DFT results

r²SCAN+rVV10 on rescaled r²SCAN geometries predicts that chlorine trapped by the nitrogen vacancy in orthorhombic MoN (molybdenum mononitride) (space group #62) (remark: not checked against measurements; the small cell strains the interstitial, raising its energy) has a base-10 logarithm of the number of vacancies per host atom needed to bind half of the chlorine atoms at 100 °C of -58.5, a base-10 logarithm of the number of vacancies per host atom needed to bind half of the chlorine atoms at 400 °C of -32.4 and a base-10 logarithm of the number of vacancies per host atom needed to bind half of the chlorine atoms at 800 °C of -20.3.
RPBE on rescaled r²SCAN geometries gives chlorine trapped by the silicon vacancy in cubic CoSi (cobalt monosilicide) (space group #198) (remark: not checked against measurements; the small cell strains the interstitial, raising its energy) a base-10 logarithm of the number of vacancies per host atom needed to bind half of the chlorine atoms at 100 °C of -85.4, a base-10 logarithm of the number of vacancies per host atom needed to bind half of the chlorine atoms at 400 °C of -47.5 and a base-10 logarithm of the number of vacancies per host atom needed to bind half of the chlorine atoms at 800 °C of -30.0.